Computed values

[rev-vdW-DF2] TaF4(a) → TaF3(a) + F(a) on the Al-terminated (110) face of Al3Ta (remark: this method missed its lab check): activation barrier from the adsorbed reactant = 0.52 eV
[optB88-vdW//rev-vdW-DF2] reaction Ru(C6H6)(chd)* → Ru(cyclo[CCHCHCHCHCH])(chd)* + H* on Al-terminated RuAl(100), chd: 1,3-cyclohexadiene (remark: the same calculation in rev-vdW-DF2 missed its lab check; the barrier may be too low, as DFT didn't follow the whole path): activation barrier from the adsorbed reactant = 0.67 eV, energy of the transition state relative to the gas-phase reactant = -0.08 eV
[rev-vdW-DF2] the reaction cyclo[CH(SiH2)CHCHCHCH]* → cyclo[CH(SiH)CHCHCHCH]* + H* on Ru/Si-terminated CsCl-type RuSi(110) (remark: this method missed its lab check): activation barrier from the adsorbed reactant = 0.50 eV
[rev-vdW-DF2] reaction Mo((CH3)3CN)2(N(CH3)2)2* → Mo((CH3)3CN)(N(CH3)2)2* + (CH3)3CN* on Si-terminated Mo3Si(110) (remark: this method missed its lab check; the barrier may be far too high, as the path may not begin at the reactant's lowest pose): activation barrier from the adsorbed reactant = 1.26 eV, energy of the transition state relative to the gas-phase reactant = -1.85 eV
[RPBE//rev-vdW-DF2] reaction PhEt* → cyclo[C(CHCH3)CHCHCHCHCH]* + H* on Mo(321), PhEt: ethylbenzene: activation barrier from the adsorbed reactant = 0.29 eV, energy of the transition state relative to the gas-phase reactant = -0.55 eV
[RPBE//rev-vdW-DF2] reaction Ru(dmbd)(CO)3* → Ru(CH3C(CH2)C(CH2)CH2)(CO)3* + H* on Ru(10-15), dmbd: 2,3-dimethylbutadiene (remark: it probably has a faster way to split; only an estimate, as no saddle converged): activation barrier from the adsorbed reactant = 1.09 eV, energy of the transition state relative to the gas-phase reactant = -0.30 eV
[optB88-vdW//rev-vdW-DF2] CH3Br(a) → CH3(a) + Br(a) on Al3Sc(111)-Al/Sc (remark: the same calculation in rev-vdW-DF2 missed its lab check): activation barrier from the adsorbed reactant = 0.40 eV, energy of the transition state relative to the gas-phase reactant = -0.30 eV
[optB88-vdW//rev-vdW-DF2] CH3OH(a) → CH3O(a) + H(a) on NiSi(111)-Ni/Si (remark: the same calculation in rev-vdW-DF2 missed its lab check): activation barrier from the adsorbed reactant = 0.27 eV, energy of the transition state relative to the gas-phase reactant = -0.57 eV
[optB88-vdW//rev-vdW-DF2] elementary step cyclo[CH(SiI)CHCHCHCH]* → C5H5* + SiI* on hexagonal MoSi2(10-11) (Si termination) (remark: the same calculation in rev-vdW-DF2 missed its lab check; the surface itself rearranges): activation barrier from the adsorbed reactant = 0.88 eV
[optB88-vdW//rev-vdW-DF2] the reaction CH3C(O)CHC(CH2)O* → CH2C(O)CHC(CH2)O* + H* on Si-terminated PtSi(011) (axes b < a < c) (remark: the same calculation in rev-vdW-DF2 missed its lab check; the barrier may be too low, as DFT didn't follow the whole path): activation barrier from the adsorbed reactant = 0.67 eV
[RPBE//rev-vdW-DF2] the reaction Ir(cod)* → Ir* + cod* on Ir(111), cod: 1,5-cyclooctadiene (remark: only an estimate, as no saddle converged): activation barrier from the adsorbed reactant = 2.47 eV
[rev-vdW-DF2] reaction Al(C2H5)2(EtCp)* → Al(C2H5)(EtCp)* + C2H5* on Al/Ir-terminated IrAl(110) (remark: this method missed its lab check): activation barrier from the adsorbed reactant = 0.52 eV, energy of the transition state relative to the gas-phase reactant = -2.83 eV
[r²SCAN+rVV10//rev-vdW-DF2] the reaction CHCHCHCHCH* → CHCHCCHCH* + H* on Ni-terminated δ-Ni2Si(100) (axes b < a < c) (remark: the same calculation in rev-vdW-DF2 missed its lab check): activation barrier from the adsorbed reactant = 0.69 eV
[RPBE//rev-vdW-DF2] CoH(PF3)2(a) → Co(PF3)2(a) + H(a) on CoAl(110)-Al/Co (remark: the saddle has no imaginary mode on a rigid slab): activation barrier from the adsorbed reactant = 0.30 eV
[r²SCAN+rVV10//rev-vdW-DF2] Ti(NH3)F2(a) → Ti(NH2)F2(a) + H(a) on TiN(100)-N/Ti (remark: the same calculation in rev-vdW-DF2 missed its lab check; the barrier may be too low, as DFT didn't follow the whole path): activation barrier from the adsorbed reactant = 0.69 eV
[r²SCAN+rVV10//rev-vdW-DF2] reaction Al(CH3)2* → Al(CH3)* + CH3* on Al/Ni-terminated NiAl(110) precovered with 6.4 CH per nm², slab cell with a surface area of 0.94 nm² (remark: the same calculation in rev-vdW-DF2 missed its lab check on clean surfaces' barriers; the layer has a lower arrangement that the search missed): activation barrier from the adsorbed reactant = 0.55 eV, energy of the transition state less that on the clean surface, both relative to the gas = -0.02 eV
[rev-vdW-DF2] NH3(a) → NH2(a) + H(a) on CoSi2(110)-Co/Si (remark: this method missed its lab check): activation barrier from the adsorbed reactant = 1.01 eV, energy of the transition state relative to the gas-phase reactant = -0.02 eV
[rev-vdW-DF2] decomposition of surface-bound SiH2OCH3 to surface-bound CH3O and SiH2 on silicon-terminated TaSi2(10-12) (remark: this method missed its lab check; the surface itself rearranges): activation barrier from the adsorbed reactant = 0.20 eV
[r²SCAN+rVV10//rev-vdW-DF2] reaction RhO(chd)* → Rh(chd)* + O* on Rh(211), chd: 1,3-cyclohexadiene (remark: the same calculation in rev-vdW-DF2 missed its lab check; the slab's lower magnetic state isn't used): activation barrier from the adsorbed reactant = 0.14 eV
[r²SCAN+rVV10//rev-vdW-DF2] decomposition of adsorbed CH3Cl to adsorbed CH3 and adsorbed Cl on silicon-terminated HfSi(210) (indexed with b < c < a) (remark: the same calculation in rev-vdW-DF2 missed its lab check): activation barrier from the adsorbed reactant = 0.72 eV, energy of the transition state relative to the gas-phase reactant = -0.14 eV
[r²SCAN+rVV10//rev-vdW-DF2] surface reaction SiCl2F2* → SiClF2* + Cl* on the Si-terminated MnP-type RhSi(011) surface (axes b < a < c) (remark: the same calculation in rev-vdW-DF2 missed its lab check): activation barrier from the adsorbed reactant = 0.82 eV, energy of the transition state relative to the gas-phase reactant = 0.37 eV
[r²SCAN+rVV10//rev-vdW-DF2] Hf(NH3)Br4(a) → Hf(NH3)Br3(a) + Br(a) on HfN(100)-Hf/N (remark: the same calculation in rev-vdW-DF2 missed its lab check; the program warned about an electronic state): activation barrier from the adsorbed reactant = 0.74 eV
[RPBE//rev-vdW-DF2] CH3OH(a) → CH2OH(a) + H(a) on the Si-terminated (111) face of NiSi2: activation barrier from the adsorbed reactant = 1.70 eV, energy of the transition state relative to the gas-phase reactant = 1.73 eV
[RPBE//rev-vdW-DF2] the reaction CCCHCO* → CHCC* + CO* on Co(0001): activation barrier from the adsorbed reactant = 0.32 eV
[RPBE//rev-vdW-DF2] CuH* dissociation to Cu* and H* on the Cu(111) surface: activation barrier from the adsorbed reactant = 0.01 eV
[rev-vdW-DF2] Ti(CH3)2* decomposition to Ti(CH3)* and CH3* over the Si-terminated (210) facet of TiSi (lattice parameters ordered b < c < a) (remark: this method missed its lab check): activation barrier from the adsorbed reactant = 1.06 eV
[optB88-vdW//rev-vdW-DF2] CH3CHCHC* → CH3CCHC* + H* on Ni(111) (remark: the same calculation in rev-vdW-DF2 missed its lab check): activation barrier from the adsorbed reactant = 0.67 eV
[rev-vdW-DF2] Al(CH2CHCH2)(C2H5)2* fragmentation step giving Al(CH2CHCH2)(C2H5)* + C2H5* on a RhAl(110) slab with an Al/Rh mixed termination (remark: this method missed its lab check): activation barrier from the adsorbed reactant = 0.18 eV, energy of the transition state relative to the gas-phase reactant = -2.18 eV
[rev-vdW-DF2] decomposition of surface-bound CH3CH to surface-bound CH3 and CH on silicon-terminated Mo5Si3(110) (remark: this method missed its lab check): activation barrier from the adsorbed reactant = 1.65 eV
[RPBE//rev-vdW-DF2] reaction Al(N(CH3)2)2(Cp)* → Al(N(CH3)2)(Cp)* + N(CH3)2* on Al-terminated γ-TiAl(110): activation barrier from the adsorbed reactant = 0.32 eV, energy of the transition state relative to the gas-phase reactant = -0.44 eV
[r²SCAN+rVV10//rev-vdW-DF2] surface reaction Ta(CH3O)3(NH3)* → Ta(CH3O)2(NH3)* + CH3O* on the N termination of ε-phase TaN(10-11) (remark: the same calculation in rev-vdW-DF2 missed its lab check): activation barrier from the adsorbed reactant = 0.54 eV
[RPBE//rev-vdW-DF2] reaction MoH(Cp)* → Mo(Cp)* + H* on Mo/N-terminated β-Mo2N(001): activation barrier from the adsorbed reactant = 0.36 eV